DFT results

ordered Sc₀.₅Al₀.₅N (P4/mmm, No. 123)
functional: r²SCAN
remark: doubtful: it includes the strain energy of another functional's geometry
enthalpy of mixing ΔH_mix from the Fm3̄m end members ScN and AlN: 219.4 meV per atom